Pd2BiPo (P-6m2) by r2SCAN+rVV10 -> ΔE_f -0.31 eV/atom
Ti-Cu compound Ti3Cu2 (P4/nmm) by r²SCAN -> compression modulus 137 GPa
La24Ga7VO48 (Cm) by r2SCANh (remark: the magnetic order is undecided) -> magnetic moment 0.03 Bohr magnetons per atom
hexagonal Mn5Si3(0001) slab by r²SCAN -> vacuum work function 3.46 eV
Cu2HgSnTeSe3 (Cm), (001) surface by r²SCAN -> γ_surf 0.27 J m-2
Ba7HfTa8O16N8(101) slab (Pmm2) by r²SCAN -> γ_surf 1.20 J m-2
Ca2Rh4PtB4 (Fmmm), (010) surface by r²SCAN -> γ_surf 1.59 J m-2
rhombohedral BiFeO3 (R3c) by HSE06 -> calculated VBM–CBM gap 3.45 eV